DFT results

Within hybrid DFT (HSE06), SrNi2Si2N in #69 is found to have a DOS within ~0.4 eV of E_F of 0.258 states/eV per atom. Within DFT (PBEsol), LaCuAgGe2 in I-4m2 is found to have an in-plane ρλ product of 19.14 10⁻¹⁶ Ω m², a ρλ figure of merit for c-axis transport of 16.25 10⁻¹⁶ Ω m², a Poisson's ratio from the Hill-averaged bulk and shear moduli of 0.271, a polycrystalline longitudinal sound velocity of 4.637 km s⁻¹, an isotropic aggregate V_S of 2.601 km s⁻¹ and a θ_D^el of 323.1 K. Ga4P3N in #160 was studied in HISS+SOC, where its calculated lowest direct band-gap energy E_dir equals 0.502 eV. Within DFT (PBEsol), BaHfSe3 in #167 is found to have a calculated bandgap energy of 0.66 eV.